With r2SCAN meta-GGA, we obtain for Sc3YNa4Se8 (space group R-3m, No. 166) an effective mass of holes in the a–b plane of 0.45 mₑ and a hole effective mass along c of 4.4 mₑ.

With r2SCAN+rVV10, we obtain for PuAg2Tl2Se4 (space group C2/m, No. 12) a hole effective mass along b of 0.91 mₑ, a m_h* at 22° from [101] of 1.1 mₑ and a m_h* at 16° from [10−1] of 5.0 mₑ.